DFT results

Calculations on the band of the torsion of OH bonded to Sn (one mode per cell) at the reacting site before the step Sn-O-H* + HfCl4 → Sn-O-HfCl3* + HCl (earlier: SnCl4 binds at O-H and loses Cl as HCl, then H2O replaces the grafted group's Cl with OH, releasing HCl (three times)) on (101) surface of α-cristobalite SiO2 with 4.9 Q³ silanols/nm² (lateral cell size 1.6 nm²) with r2SCAN+rVV10 (remark: not checked against measurements; less sure, as it couples to atoms that were held) yield an absolute IR intensity A per cell (E-field perpendicular to the surface) of 8.8 km/mol.